SiH₄ adspecies on the Si termination of CoSi₂(111); optB88-vdW//rev-vdW-DF2 (remark: the same calculation in rev-vdW-DF2 missed its lab check on binding energies; an adsorbed state has a lower form, perhaps behind a barrier); harmonic free energy of adsorption at 10 Pa (200 °C) 0.67 eV; harmonic free energy of adsorption at 10 Pa (300 °C) 0.85 eV; harmonic free energy of adsorption at 10 Pa (400 °C) 1.02 eV
Al(EtCp)Cl2 adsorbed on Al-terminated RuAl(100); RPBE//rev-vdW-DF2 (remark: the same calculation in rev-vdW-DF2 missed its lab check on binding energies); harmonic free energy of adsorption at 10 Pa (200 °C) 0.50 eV; harmonic free energy of adsorption at 10 Pa (300 °C) 0.81 eV; harmonic free energy of adsorption at 10 Pa (400 °C) 1.11 eV
SiH2Cl2 adsorbed on Ru/Si-terminated CsCl-type RuSi(110); RPBE//rev-vdW-DF2 (remark: the same calculation in rev-vdW-DF2 missed its lab check on binding energies; some starts fell apart, so it may be short-lived); harmonic free energy of adsorption at 10 Pa (200 °C) 0.44 eV; harmonic free energy of adsorption at 10 Pa (300 °C) 0.69 eV; harmonic free energy of adsorption at 10 Pa (400 °C) 0.95 eV
Si-terminated PtSi(011) with adsorbed cyclo[C(CH₃)CH₂CH₂CH₂CH] (axes b < a < c); r²SCAN+rVV10//rev-vdW-DF2 (remark: the same calculation in rev-vdW-DF2 missed its lab check on binding energies); harmonic free energy of adsorption at 10 Pa (200 °C) -0.67 eV; harmonic free energy of adsorption at 10 Pa (300 °C) -0.38 eV; harmonic free energy of adsorption at 10 Pa (400 °C) -0.10 eV
H₂O adsorbed on the Ru (10-11) facet; r²SCAN+rVV10//rev-vdW-DF2 (remark: the same calculation in rev-vdW-DF2 missed its lab check on binding energies); harmonic free energy of adsorption at 10 Pa (200 °C) 0.28 eV; harmonic free energy of adsorption at 10 Pa (300 °C) 0.49 eV; harmonic free energy of adsorption at 10 Pa (400 °C) 0.69 eV
CHCOH adsorbed on the Cu (111) facet; RPBE//rev-vdW-DF2 (remark: the same calculation in rev-vdW-DF2 missed its lab check on binding energies); harmonic free energy of adsorption at 10 Pa (200 °C) 0.21 eV; harmonic free energy of adsorption at 10 Pa (300 °C) 0.49 eV; harmonic free energy of adsorption at 10 Pa (400 °C) 0.76 eV
CH3CCH adsorbed on Si-terminated C54-TiSi2(111); rev-vdW-DF2 (remark: this method missed its lab check on binding energies); harmonic free energy of adsorption at 10 Pa (200 °C) -1.01 eV; harmonic free energy of adsorption at 10 Pa (300 °C) -0.74 eV; harmonic free energy of adsorption at 10 Pa (400 °C) -0.47 eV
surface species SiCl₃OCH(CH₂N(CH₃)₂)(CH₃) on mixed-terminated (Ni/Si) NiSi(111); r²SCAN+rVV10//rev-vdW-DF2 (remark: the same calculation in rev-vdW-DF2 missed its lab check on binding energies); harmonic free energy of adsorption at 10 Pa (200 °C) -0.17 eV; harmonic free energy of adsorption at 10 Pa (300 °C) 0.14 eV; harmonic free energy of adsorption at 10 Pa (400 °C) 0.44 eV
CH₃CHCH₂ on Si-terminated hexagonal MoSi₂(10-11); RPBE//rev-vdW-DF2 (remark: the same calculation in rev-vdW-DF2 missed its lab check on binding energies); harmonic free energy of adsorption at 10 Pa (200 °C) 0.66 eV; harmonic free energy of adsorption at 10 Pa (300 °C) 0.94 eV; harmonic free energy of adsorption at 10 Pa (400 °C) 1.21 eV
Al(acac)(CH₃)₂(ads) on RhAl(110) terminated by a mixed Al/Rh layer, acac: acetylacetonate; r²SCAN+rVV10//rev-vdW-DF2 (remark: the same calculation in rev-vdW-DF2 missed its lab check on binding energies); harmonic free energy of adsorption at 10 Pa (200 °C) -0.21 eV; harmonic free energy of adsorption at 10 Pa (300 °C) 0.15 eV; harmonic free energy of adsorption at 10 Pa (400 °C) 0.50 eV
SiH₃I adsorbate on the Si termination of TiSi(210) (axis convention b < c < a); optB88-vdW//rev-vdW-DF2 (remark: the same calculation in rev-vdW-DF2 missed its lab check on binding energies); harmonic free energy of adsorption at 10 Pa (200 °C) -0.42 eV; harmonic free energy of adsorption at 10 Pa (300 °C) -0.16 eV; harmonic free energy of adsorption at 10 Pa (400 °C) 0.10 eV
CH₃C(CH₂)CH₃ adsorbed on the W (110) facet; optB88-vdW//rev-vdW-DF2 (remark: the same calculation in rev-vdW-DF2 missed its lab check on binding energies); harmonic free energy of adsorption at 10 Pa (200 °C) -0.31 eV; harmonic free energy of adsorption at 10 Pa (300 °C) -0.03 eV; harmonic free energy of adsorption at 10 Pa (400 °C) 0.24 eV